HSE06 hybrid DFT run on Cu2Al2S3Te (space group C2), ε_biax = +0.75% in the (100) plane finished: calculated minimum direct band gap = 2.363 eV
rVV10 run on Si (space group P2_1/m) finished: calculated minimum direct band gap = 0.391 eV; vs measured: Si (Fd-3m): smallest direct gap = 3.38 eV (298 K, approximate, transition at zone centre, electromodulation reflectance)
PBE0 run on Zn2SCl2 (space group P-3m1) finished: calculated minimum direct band gap = 3.933 eV
mTASK run on Ba2Mg4P2SbAs (space group I4mm) finished: calculated minimum direct band gap = 2.594 eV
HSE06 hybrid DFT run on B4N2AsP (space group Pm) (remark: doubtful) finished: calculated minimum direct band gap = 1.067 eV
revPBE0 run on AlNbO4 (space group I4_1md), in the GaNbO4 lattice finished: calculated minimum direct band gap = 4.403 eV
TASK run on CsRbLiInH6 (space group P3m1), ε_biax = +0.8% in the (0001) plane finished: calculated minimum direct band gap = 3.504 eV
rVV10+SOC run on LuSBr (space group Pmmn), in the TbSBr lattice finished: calculated minimum direct band gap = 2.711 eV